First-principles data

Formula, Symmetry, Case, Theory, Remark, Result, measured
YGaAl₂N₄, "C2/m, monoclinic", +0.5% [100] uniaxial strain, r2SCAN meta-GGA, -, calculated E_gap 2.30 eV, -
tetragonal BaTiO3, P4mm, -, DFT (PBE), -, "orientationally averaged electronic relative permittivity εr,∞ 6.181; mean long-wavelength refractive index 2.486; linear birefringence (e-ray index minus o-ray index) -0.130", "electronic permittivity = 5.8 (square of refractive index), refractive index = 2.49 (at 514 nm), size of the birefringence = 0.07 (single crystal)"
In3PAsSb, P3m1, -, DFT (PBE), doubtful, Hill-averaged shear modulus GH 15.52 GPa; E_VRH 41.85 GPa; elastic constant C11 66.76 GPa; elastic constant C12 44.98 GPa; elastic constant C13 25.09 GPa; elastic constant C33 91.12 GPa, -
SnMgS2, P4/mmm, -, DFT-LDA, -, formation enthalpy -1.09 eV per atom, -